Simulation summary

With LAK on r2SCAN geometries, we obtain for an In atom (neighbours O at 2.06, 2.15, 2.20, 2.22, 2.23 and 2.23 Å; nearest metal Zn at 3.07 Å; 5.24 Å from the defect) at an O vacancy holding one H (charge 0; as H on metal; the missing O was bonded to 2 In and 1 Zn; nearest metals Zn at 1.9 Å, In at 2.2 Å, In at 2.2 Å, In at 3.2 Å and Zn at 3.2 Å) in low-density a-InGaZnO4 (ρ = 5.53 g/cm³) (remark: a learned potential made the glass; it may ionize in a larger cell; this form is never the stable one in HSE06) a s contribution to the local spin moment in the PAW sphere of 0.001 electrons, a p contribution to the atom's net spin in its projector augmented-wave (PAW) sphere of 0.000 electrons and a nd↑ − nd↓ in the atom's PAW sphere of 0.001 electrons.